Computed values

We ran HSE06 ΔSCF on r2SCAN+rVV10 geometries on an S atom (bonded to 2 H, and to Si of the surface) of intact adsorbed H2S on clean β-Si₃N₄(101̄0) slab (coverage 0.76 × 10¹⁴ cm⁻²) (remark: not checked against measurements; less sure, as electrons probably drifted into a level that the hole pulls down) and found that its S 2p3/2 XPS peak shift in binding energy, referenced to S with 2 bonded H neighbours in H₂S vapour is 1.88 eV.